Simulation summary

formula; symmetry; case; functional; result
NbMo3S8; Imm2; +1% equibiaxial strain in (001); PBE+D3(BJ); "energy difference ΔE with respect to the unstrained lattice 1.265 meV atom⁻¹; average in-plane normal stress (+ tensile, − compressive) 1.376 GPa"
Hf2Ti3Mo3N8; Pm; under 5 GPa pressure; DFT-PBE; near-Fermi-level density of states (DOS, window half-width ≈ 0.4 eV) 0.373 states/eV per atom